- Ta2VC3 [P-3m1]: r2SCAN site magnetic moment (max.) 0.69 μB, saturation magnetic polarisation J_s 0.00 T, abs(P(E_F)) 0.00 %, energy by which FM order is favored over the best competing order -26 meV per magnetic atom